| Formula | Case | Functional | Remark | Barrier for the wall to step through the defect (easier direction) [eV] | Barrier for the wall to step through the defect (harder direction) [eV] | Highest overall climb for the wall to pass the defect (easier direction) [eV] | Highest overall climb for the wall to pass the defect (harder direction) [eV] |
|---|---|---|---|---|---|---|---|
| La in place of Zr at the 180° domain wall on (010) in polar orthorhombic (Pca21) ZrO2 | with the tetragonal pattern reversed and the polar layers in register, which is locally Pbca, charge -1, defect at (0, 0, 0) of the non-polar parent's cell, one defect per 54 Å² of wall, wall moving with oxygen crossing the cation plane | PBEsol on r2SCAN+rVV10 geometries | not checked against measurements; uncorrected for its images' field, which can attract the wall | 0.651 | 0.726 | 0.736 | 0.809 |